a-HfO2 (6.7 OH/nm²), intact adsorbed TiI4, areal coverage of 0.84 per square nanometer
functional: r²SCAN on r²SCAN+rVV10 geometries
remark: one small patch, and a learned potential made the glass
change in the vacuum energy level from the adsorbate-free to the adsorbate-covered surface: 1.32 eV